Computed values

Co5Pt3Ni6 (P3m1) was studied in EAM (force field), where its K_0 equals 184 GPa. Within PET-OMat-S (machine-learned potential), RhCoPt2 (R-3m) is found to have a K_0 of 211 GPa. Pt7Cu4 (P-1) was studied in MEAM (force field), where its K_0 equals 215 GPa. Within EAM (force field), B2 MoW is found to have a K_0 of 295 GPa. Within GGA-PBEsol, Mg₅AuZn₂ (I4/mcm) is found to have a K_0 of 56 GPa. PtPd₂In (P4/mmm) was studied in GGA-PBEsol, where its K_0 equals 191 GPa. Within r²SCAN, Lu₄AlGa₃C₄ (Cm) is found to have a K_0 of 115 GPa. WRu₆Al₅ (Cmmm) was studied in GGA-PBEsol, where its K_0 equals 240 GPa. Within MACE-MPA-0 (machine-learned potential), Hf₃Pd₅ (P4/mmm) is found to have a K_0 of 154 GPa. Be2Mg4Te3Se2S (Cm) was studied in PET-OMAD-S (machine-learned potential), where its K_0 equals 47 GPa. When Pd4Si (amorphous) is measured, the bulk modulus is 182 GPa (298 K, derived from measured elastic constants). Pd₄Si (P4/nbm) was studied in GGA-PBEsol, where its K_0 equals 185 GPa. TaWMo₂P₄ (P3m1) was studied in GGA-PBEsol, where its K_0 equals 236 GPa. Within Stillinger-Weber (force field), CdHgZn₆Te₃Se₅ (Cm) is found to have a K_0 of 67 GPa. Within GGA-PBEsol, YCo₂Ge₂ (P4/nmm) is found to have a K_0 of 149 GPa. Ga₄NP₂Sb (P3m1) was studied in GGA-PBEsol, where its K_0 equals 80 GPa. Fe₁₆IrAu (C2/m) was studied in MACE-MPA-0 (machine-learned potential), where its K_0 equals 186 GPa. Within GGA-PBEsol, Li₃Al₂GaO₆ (C2/m) is found to have a K_0 of 144 GPa. In₂SnBi₂ (C2/m) was studied in MACE-MPA-0 (machine-learned potential) (remark: doubtful), where its K_0 equals 40 GPa. Hf₅Ru₄Co (P4/mmm) was studied in PET-OMat-S (machine-learned potential), where its K_0 equals 184 GPa. Within PET-OMat-S (machine-learned potential), TaSi₃Ge₄ (P4̄3m) is found to have a K_0 of 68 GPa. In experiments on CdSnO3 (phase not stated), the bulk modulus is 185 GPa. cadmium metastannate (R3c) was studied in GGA-PBEsol, where its K_0 equals 164 GPa. Rh6Mg4InGa (I4/mmm) was studied in GGA-PBEsol, where its K_0 equals 145 GPa. La₄As₂TeS (Imma) was studied in GGA-PBEsol, where its K_0 equals 72 GPa. Within PET-MAD-S 1.6+D3(BJ) (machine-learned potential), Zn2SiF8 (C2/m) is found to have a K_0 of 82 GPa. Within MACE-MPA-0 (machine-learned potential), MnAg₂Au₆Cu₂ (C2/m) is found to have a K_0 of 117 GPa. Ta₂RuNiSi₂ (R3m) was studied in MACE-MPA-0 (machine-learned potential), where its K_0 equals 222 GPa. LaYAu4 (P4/mmm) was studied in MACE-MPA-0 (machine-learned potential), where its K_0 equals 79 GPa. Within r²SCAN, Y3Mg2Ga (C2/m) is found to have a K_0 of 52 GPa. In₄AlP₃Sb₂ (I4̄m2) was studied in GGA-PBEsol, where its K_0 equals 58 GPa. Within GGA-PBEsol, CaAuAs (P-6m2) is found to have a K_0 of 68 GPa. Ni₇Al (I4/mmm) was studied in GGA-PBEsol, where its K_0 equals 217 GPa. Within SevenNet-l3i5 (machine-learned potential), Hf₂PtGa₂ (C2/m) is found to have a K_0 of 126 GPa.